DFT results

Calculations on Cd$_2$HfO$_4$ (Pnma, no. 62) with DFT-r2SCAN yield a cell volume per atom of 12.9 Å³/atom. Calculations on the (312) surface of Mn2NiBe (P4/nmm) with DFT-r2SCAN yield a work function φ of 4.05 eV.